Simulation summary

Formula, Functional, Remark, Lowest hopping diffusion barrier [eV], Hopping diffusion barrier along the second easiest direction [eV], "Adatom–surface atom exchange barrier, Eex [eV]"
a single Ag adatom on Cu(110) under 1.5% of biaxial compression, r²SCAN+rVV10, not checked against measurements, 0.287, 1.002, 0.383